- RaIF in P4/nmm: r2SCAN+rVV10 electrons per atom (filled shells, I 5p) 5.7, band centre from the valence band top (filled shells, I 5p) -0.83 eV, electrons per atom (filled shells, F 2p) 5.8, band centre from the valence band top (filled shells, F 2p) -3.33 eV
- intermetallic Sr<sub>3</sub>Pt<sub>2</sub>Zn<sub>3</sub> in Cmcm: r²SCAN electrons per atom (filled shells, Pt 5d) 9.5, band centre from the Fermi level (filled shells, Pt 5d) -3.11 eV, electrons per atom (filled shells, Zn 3d) 10, band centre from the Fermi level (filled shells, Zn 3d) -7.38 eV
- ordered ScMg<sub>0.5</sub>Zn<sub>1.5</sub> in P-3m1: r²SCAN electrons per atom (filled shells, Sc 3d) 2.3, band centre from the Fermi level (filled shells, Sc 3d) -1.59 eV, electrons per atom (filled shells, Zn 3d) 9.9, band centre from the Fermi level (filled shells, Zn 3d) -7.37 eV
- Rb<sub>6</sub>OSI<sub>2</sub> in Fm-3m: r2SCAN+rVV10 electrons per atom (filled shells, I 5p) 5.7, band centre from the valence band top (filled shells, I 5p) -3.32 eV
- intermetallic Ir<sub>6</sub>Zn<sub>5</sub>Sn in Immm: r²SCAN electrons per atom (filled shells, Ir 5d) 8.4, band centre from the Fermi level (filled shells, Ir 5d) -2.45 eV, electrons per atom (filled shells, Zn 3d) 10, band centre from the Fermi level (filled shells, Zn 3d) -6.92 eV, electrons per atom (filled shells, Sn 5s) 1.3, band centre from the Fermi level (filled shells, Sn 5s) -9.01 eV
- Ba₂HfIrO₆ in R3̄m: r²SCAN electrons per atom (filled shells, Ba 5p) 5.9, band centre from the Fermi level (filled shells, Ba 5p) -12.35 eV, electrons per atom (filled shells, Hf 5d) 1.8, band centre from the Fermi level (filled shells, Hf 5d) -4.56 eV, electrons per atom (filled shells, Ir 5d) 6.7, band centre from the Fermi level (filled shells, Ir 5d) -3.68 eV
- C<sub>4</sub>H<sub>5</sub>N<sub>3</sub>S in P-1: r2SCAN+rVV10 electrons per atom (filled shells, S 3p) 4.0, band centre from the valence band top (filled shells, S 3p) -2.56 eV
- intermetallic La<sub>6</sub>Co<sub>2</sub>Pt in P-31m: r2SCAN+rVV10 electrons per atom (filled shells, Pt 5d) 8.8, band centre from the Fermi level (filled shells, Pt 5d) -4.05 eV
- Sc2GaAl in P4/mmm: r²SCAN electrons per atom (filled shells, Al 3p) 2.4, band centre from the Fermi level (filled shells, Al 3p) -2.76 eV
- Ni<sub>3</sub>GeP in Cm: r²SCAN electrons per atom (filled shells, P 3p) 3.7, band centre from the Fermi level (filled shells, P 3p) -5.40 eV
- ruthenium aluminum silicide (Ru<sub>5</sub>Al<sub>4</sub>Si) in P4/mmm: r²SCAN electrons per atom (filled shells, Ru 4d) 7.6, band centre from the Fermi level (filled shells, Ru 4d) -2.30 eV, electrons per atom (filled shells, Al 3p) 2.0, band centre from the Fermi level (filled shells, Al 3p) -3.79 eV, electrons per atom (filled shells, Si 3p) 2.5, band centre from the Fermi level (filled shells, Si 3p) -4.68 eV
- barium yttrium chloride (BaYCl<sub>5</sub>) in C2/c: r2SCAN+rVV10 electrons per atom (filled shells, Ba 5p) 6.0, band centre from the valence band top (filled shells, Ba 5p) -11.01 eV, electrons per atom (filled shells, Y 4d) 1.6, electrons per atom (filled shells, Cl 3p) 5.6, band centre from the valence band top (filled shells, Cl 3p) -1.50 eV
- chromium vanadium oxide (CrV<sub>2</sub>O<sub>5</sub>) in Cc: r2SCAN+U electrons per atom (filled shells, Cr 3d) 4.1, band centre from the valence band top (filled shells, Cr 3d) -3.22 eV, electrons per atom (filled shells, V 3d) 3.0, band centre from the valence band top (filled shells, V 3d) -3.30 eV, electrons per atom (filled shells, O 2p) 5.0, band centre from the valence band top (filled shells, O 2p) -4.70 eV
- CaPtGa3 in Cmcm: r²SCAN electrons per atom (filled shells, Pt 5d) 9.1, band centre from the Fermi level (filled shells, Pt 5d) -3.70 eV, electrons per atom (filled shells, Ga 4s) 1.1, band centre from the Fermi level (filled shells, Ga 4s) -6.61 eV, electrons per atom (filled shells, Ga 4p) 2.3, band centre from the Fermi level (filled shells, Ga 4p) -3.48 eV
- RbAcW2O8 in C2/m: r²SCAN electrons per atom (filled shells, W 5d) 3.1, band centre from the valence band top (filled shells, W 5d) -3.77 eV, electrons per atom (filled shells, O 2p) 4.8, band centre from the valence band top (filled shells, O 2p) -2.04 eV
- Mn<sub>4</sub>As<sub>6</sub>S<sub>3</sub> in R3m: r²SCAN electrons per atom (filled shells, S 3p) 4.6, band centre from the Fermi level (filled shells, S 3p) -3.62 eV